Computed values

Q: What does PBEsol give for rhombohedral SnZrCl₆ [R3̄, no. 148]?
A: The lattice constant a is 6.496 Å, the lattice constant c is 17.94 Å, the density is 3.212 g/cm³, the mean distance to the nearest neighbour is 2.507 Å and the mean distance from Cl to its nearest neighbour is 2.463 Å.

Q: What does r²SCAN give for SrAg2SiSSe3 [P1]?
A: The lattice constant a is 6.282 Å, the lattice constant b is 6.347 Å, the lattice constant c is 6.370 Å, the density is 5.111 g/cm³ and the mean distance to the nearest neighbour is 2.426 Å.

Q: What does r²SCAN give for tetragonal MgIrGa [I4mm, no. 107] (+2% biaxial strain in the (001) plane)?
A: The lattice constant a is 3.227 Å, the lattice constant c is 8.844 Å, the density is 10.32 g/cm³, the mean distance to the nearest neighbour is 2.659 Å, the shortest distance from Ga to its first shell of neighbours is 2.614 Å and the strain normal to the (001) plane is -2.514 %.

Q: What does r²SCAN give for tetragonal Ti₄RhAg [P4/mmm, no. 123]?
A: The lattice constant a is 3.015 Å, the lattice constant c is 10.72 Å, the density is 6.854 g/cm³ and the mean distance to the nearest neighbour is 2.747 Å.

Task: estimate the r²SCAN result for GaAlP2 [Pmm2].
Answer: lattice constant a 3.867 Å, lattice constant b 11.60 Å, lattice constant c 5.461 Å, density 3.227 g/cm³ and mean distance to the nearest neighbour 2.365 Å

Task: estimate the r²SCAN result for trigonal InAl₂As₃ [P3m1, no. 156].
Answer: lattice constant a 4.112 Å, lattice constant c 10.10 Å, density 4.421 g/cm³ and mean distance to the nearest neighbour 2.481 Å

Task: estimate the r²SCAN result for hexagonal Sc₂GeTe [P6₃/mmc, no. 194].
Answer: lattice constant a 4.019 Å, lattice constant c 13.38 Å, density 5.146 g/cm³ and mean distance to the nearest neighbour 2.800 Å

Q: What does r²SCAN give for orthorhombic ordered Hg₀.₂₅Mg₀.₇₅Te [Amm2, no. 38] (+1% uniaxial strain along [001])?
A: The lattice constant a is 4.589 Å, the lattice constant b is 9.146 Å, the lattice constant c is 13.06 Å, the density is 4.749 g/cm³, the mean distance to the nearest neighbour is 2.805 Å and the shortest distance from Hg to its first shell of neighbours is 2.847 Å.